Task: estimate the r2SCAN+rVV10 result for a free-standing Hf0.5Zr0.5O2 slab (parent phase: non-polar orthorhombic Pbcn, orientation: (101), cation layers: 8) (cations ordered in alternating Hf and Zr planes, 3 H2O added to each face of the 41 Å² surface cell, Miller indices for a 4.9 × 5.7 × 5.2 Å cell) (remark: not checked against measurements; sensitive to the arrangement of H; the k-mesh can miss a band edge).
Answer: EA (bulk band edge, mean of both faces) 1.22 eV

Q: What does r2SCAN+rVV10 give for a free-standing (101) film of 8 cation layers cut from polar orthorhombic (Pca21) HfO2 (polar axis c, with 1 × (O added as a peroxide) on each face per 36 Å² cell) (remark: not checked against measurements; it may have no barrier to the lower form; only metastable; the k-mesh can miss a band edge)?
A: The χ (bulk CBM, P⁺ surface) is 1.23 eV.

Q: What does r2SCAN+rVV10 give for a free-standing rutile (P42/mnm) GeO2(001) slab with 10 cation layers (2×2 surface unit cell, area 78 Å², H2O adsorbed on both sides, 4 on each) (remark: not checked against measurements; sensitive to the arrangement of H; the k-mesh can miss a band edge)?
A: The EA (bulk band edge, mean of both faces) is 3.91 eV.

Q: What does one-shot HSE06 on r2SCAN+rVV10 orbitals and geometries give for a free-standing 4-cation-layer film of hexagonal P-3m1 La2O3 with (10-10) faces (indexed with a = 3.9 Å, b = 3.9 Å, c = 6.1 Å, (2×1) slab, each surface with 2 adsorbed HF per 48 Å²) (remark: not checked against measurements; sensitive to the arrangement of H; the k-mesh can miss a band edge)?
A: The EA (bulk band edge, mean of both faces) is 1.27 eV.

Q: What does r2SCAN+rVV10 give for a free-standing (100) film of 6 cation layers cut from cubic (fluorite, Fm-3m) CeO2 (at +2% biaxial strain, bare) (remark: not checked against measurements; the k-mesh can miss a band edge)?
A: The EA (bulk band edge, mean of both faces) is 5.39 eV.

Task: estimate the r2SCAN+rVV10 result for a free-standing (-111) film of 6 cation layers cut from monoclinic (P21/c) HfO2 (bare, doped with 1 Be for Hf and 1 O vacancy per 44 Å² cell, dopants in the second cation layer) (remark: not checked against measurements; includes a move of the O vacancy to the surface; the k-mesh can miss a band edge).
Answer: electron affinity (E_vac − E_C), near-dopant face 2.32 eV

Task: estimate the one-shot HSE06 on r2SCAN+rVV10 orbitals and geometries result for a freestanding (010)-oriented monoclinic ZrO2 (P21/c) thin film with a thickness of 5 cation layers (without adsorbed species) (remark: not checked against measurements; the k-mesh can miss a band edge).
Answer: EA (bulk band edge, mean of both faces) 3.49 eV

Task: estimate the r2SCAN+rVV10 result for a substrate-free film of 2 cation layers cut parallel to (0001) from a wurtzite-type AlN crystal (P63mc) (2×2 surface unit cell (33 Å²) with 3 each of OH⁻ and H⁺ adsorbed on the positive and negative sides, respectively) (remark: not checked against measurements; it may have no barrier to the lower form; sensitive to the arrangement of H; only metastable; the k-mesh can miss a band edge).
Answer: χ (bulk CBM, P⁺ surface) 2.05 eV and electron affinity E_vac − E_C (bulk E_C, surface with negative bound polarization charge) -0.07 eV

Q: What does r2SCAN+rVV10 give for a free-standing (100) film of 6 cation layers cut from α-PbO2-type (Pbcn) TiO2 (indexed on a 4.5 × 5.5 × 4.9 Å cell, with 3 H2O taken up on each face per 27 Å² cell) (remark: not checked against measurements; some molecules are loosely bound and turn easily; sensitive to the arrangement of H; the k-mesh can miss a band edge)?
A: The EA (bulk band edge, mean of both faces) is 4.27 eV.

Q: What does one-shot HSE06 on r2SCAN+rVV10 orbitals and geometries give for the 10-cation-layer free-standing (110) slab of NaCl-type GaN (Fm-3m) (2×2 surface unit cell, area 50 Å², H2O adsorbed on both sides, 5 on each) (remark: not checked against measurements; sensitive to the arrangement of H; the k-mesh can miss a band edge)?
A: The EA (bulk band edge, mean of both faces) is 2.16 eV.